First-principles data

r²SCAN+rVV10 gives Al₀.₄₇P₀.₂₈Si₀.₂₅O₁.₉ glass (remark: a learned potential made the glass) a mass per unit volume of 2.431 g/cm^3, a Young's modulus of elasticity of 77.321 GPa, an average cation coordination of 4.101, a mean bond length ⟨d⟩ of 1.665 Å and a formation energy per atom of -2.905 eV atom⁻¹.